Computed values

Q: What does CHGNet 0.3.0+D3(BJ) (machine-learned potential) give for InGa3P3As (R3m) (biaxially strained by -1.5% in the (0001) plane, cell otherwise fixed) (remark: without LO-TO splitting)?
A: The ω_max(Γ) is 277 1/cm.